Crystal  Case  Theory  Remark  Result
(21-31) twin interface in WC-type MoP  -  r2SCAN + Landauer transport  this method missed its lab check on pure metals' clean boundaries  specific resistance 1.85 fΩ m²; mean electron reflection probability 53.6 %; Landauer conductance per area 0.2895 ×10¹⁵ S/m²
neutral Ag atom interacting with a neutral Au atom in vacuum  lowest electronic state found, relative to the separate atoms  scalar-relativistic ωB97M-V  not checked against measurements  interaction energy (1.5 Å apart) 34.16 eV; interaction energy (1.6 Å apart) 21.54 eV; interaction energy (1.8 Å apart) 7.466 eV; interaction energy (2 Å apart) 1.381 eV; interaction energy (2.2 Å apart) -1.069 eV; interaction energy (2.4 Å apart) -1.890 eV
the reaction PF2* → PF* + F* on Si-terminated CoSi2(111)  -  rev-vdW-DF2  -  P-F distance in the transition state (breaking bond) 1.76 Å; magnitude of the transition state's imaginary frequency (rigid slab) 111 cm-1; net Bader charge on the adsorbate in the transition state -0.39 e; zero-point correction to the forward barrier -0.05 eV
fragmentation of an isolated NiCl2(OH2) molecule into NiCl2⁻ and H2O upon electron attachment  -  PBE0-D3(BJ)//ωB97X-D3(BJ)  not checked against measurements  thermochemical threshold energy at 0 K -2.10 eV